Computed values

Formula & Symmetry & System & Functional & Theoretical smallest direct gap [eV] & Energy relative to the unstrained cell [meV/atom] & Uniaxial stress, positive in tension [GPa] \\
\hline
Sn$_{3}$Zr$_{2}$SSe$_{9}$ & P3m1 & +3% axial strain in the [11-20] direction & HSE06+D3 & 1.604 & 7.010 & 2.828 \\